Crystal & Symmetry & System & Method & Remark & Result \\
\hline
amorphous SiO$_{2}$ (OH/Si = 1/6, modeled as Si$_{36}$O$_{75}$H$_{6}$) & - & reaction Si-OH + HF → Si-F + H2O of one molecule with one Si-OH bond, at one 1.61 Å bond picked as typical, with the attacked Si bonded to 4 O, and the leaving O to 1 H and 1 Si at an angle of 127° to the bond, at the transition state & r2SCAN+rVV10 & the glass is a bond-switching model; the highest of 2 saddles & ν$_{imag}$ (rest of the glass frozen) 425 cm-1; separation between the Si under attack and the departing O 1.74 Å; interatomic distance from the attacked Si center to the F of the reacting molecule 2.01 Å; F–H distance (F from the molecule, H the transferred atom) 1.31 Å; distance between the leaving-group oxygen and the transferring hydrogen 1.09 Å \\
transition state of the gas-phase abstraction Ir(MeCp)(chd) + O → Ir(cyclo[C(CH2)CHCHCHCH])(chd) + OH & - & triplet path; chd: 1,3-cyclohexadiene & ωB97X-D3(BJ) & - & C-H distance (breaking bond) 1.21 Å; C–H Mayer BO (bond being broken) 0.69; length of the forming O–H bond 1.34 Å; Mayer bond order of the forming O-H bond 0.34 \\
Ni$_{5}$Al$_{3}$ intermetallic & Cmmm, No. 65 & interstitial Al, with the a axis shorter than b & PBEsol + transition-state theory with r2SCAN vibrations & the same calculation in r2SCAN missed its lab check on diffusion in compounds; its lowest form is Al on Ni's site plus Ni interstitial; a lower path may exist & log10 of the defect diffusion coefficient along the a axis in cm²/s at 300 °C -9.0 \\
otherwise hydrogen-terminated Si(001) 2x1 surface & - & reaction PH2* + H* → PH* + H2(g) (elimination from an adsorbed fragment; the group's H leaves with the other site's H, and its P atom bonds to that site) at neighbouring atoms of two dimers in one row (Si-PH2 and Si-H), 2.36 nm² cell & r2SCAN+rVV10 & not checked against measurements & overall reaction energy, products separated 1.61 eV; pre-desorption reaction energy (to adsorbed products) 1.56 eV; desorption energy of the gas-phase product 0.05 eV \\